Simulation summary

B<sub>6</sub>N<sub>5</sub>P in Cm / rev-vdW-DF2 / shortest distance from B to its first shell of neighbours: 1.417 Å / longest distance from B to its first shell of neighbours: 1.479 Å